Simulation summary

decomposition of adsorbed Mo(PF2)(PF3) to adsorbed Mo(PF2) and adsorbed PF3 on the Mo(110) surface by optB88-vdW//rev-vdW-DF2 (remark: the same calculation in rev-vdW-DF2 missed its lab check; no saddle was found on the path) => barrier along the proposed path, relative to the adsorbed reactant 0.44 eV